Computed values

1. A15 niobium stannide: r²SCAN (remark: the magnetic order is undecided) magnetic moment 0.13 μ_B/atom
2. monoclinic Nb2Cs3S11 (P2_1/c): HSE computed minimum direct band gap 2.41 eV